Calculated properties

crystal  symmetry  functional  remark  ΔH_mix relative to Ca2AgN (Cmcm) and Ca2AgC (Cmcm) [meV atom⁻¹]
Ca4Ag2CN  Amm2  r2SCAN+rVV10  doubtful: it includes the strain energy of another functional's geometry  3.099